First-principles data

RPBE on r²SCAN geometries run on osmium (Os) [No. 194], silicon diffusion by exchange with a vacancy, replacing osmium, with an osmium-site vacancy as its partner (remark: the same calculation in r2SCAN missed its lab check on differences between solutes) finished: Q with thermal equilibrium vacancies = 4.99 eV, Q at fixed vacancy concentration = 1.92 eV
DD-RSH-CAM run on cubic ceria, interstitial arsenic (Asᵢ) (remark: a lower state may be missing; r2SCAN misplaces the host's 4f levels; an unsure finite-size correction; this method missed its lab check) finished: (5+/3+) level relative to the valence band maximum = 2.25 eV, (5+/3+) level's depth below the conduction band minimum = 2.89 eV